compound	symmetry	system	theory	surface energy per unit area [J m⁻²]
ordered Mg0.8Zn0.2S	C2/m	(100)-oriented surface, film thickness 15.9 Å	PET-MAD-S 1.6 (machine-learned potential)	1.28
AgCuS	Pnma	(010) surface, 7.9 Å film	PBEsol	0.35